| Formula | Space group | System | Method | Result |
|---|---|---|---|---|
| PbCd7Be8Te16 | P-4 | (112) surface | r2SCAN+rVV10 | E_surf 0.4 J/m2 |
| ZnGa3ON3 | P1 | - | HSE06 | calculated smallest direct gap 2.61 eV; calculated band gap with SOC 2.61 eV |